{"compound": "Pd2IrMg3Y3(11-20)", "space_group": "P-62m, #189", "system": "outermost layer half a layer of Mg, subsurface 2 Mg", "method": "r²SCAN", "work function [eV]": 3.4}
{"compound": "Pd2DySi2(001)", "space_group": "I4/mmm, #139", "system": "outermost layer Dy, subsurface Si and, on the other side, outermost layer Si, subsurface 2 Pd", "method": "r²SCAN", "mean surface energy [J/m²]": 1.80, "mean tensile surface stress averaged over directions [N/m]": 0.2}